compound	symmetry	method	shear modulus (VRH average) [GPa]	Young's modulus E in the Hill approximation [GPa]	stiffness matrix element C11 [GPa]	stiffness matrix element C12 [GPa]	stiffness matrix element C13 [GPa]	stiffness matrix element C33 [GPa]
trigonal In3PSb2	P3m1	GGA-PBEsol	22.64	58.68	79.84	34.08	26.85	96.47